Simulation summary

| formula | symmetry | case | theory | result |
|---|---|---|---|---|
| PtAg2 | P2/m | (100) surface, 13.9 Å film | PBEsol | surface energy per unit area 1.20 J/m2 |
| TiMo3W2PtAl | Pm | - | EAM (force field) | transverse wave speed c$_{T}$ in a polycrystalline solid 2.883 km s⁻¹; Debye temperature (elastic) 377.4 K |
| BiSbV$_{2}$O$_{8}$ | I-4 | - | PBEsol | direction-averaged optical dielectric constant 8.238; n$_{∞}$ (orientational average) 2.870 |
| LaYSc$_{2}$Pt$_{4}$ | P4/mmm | - | LDA | calculated bandgap 0.00 eV |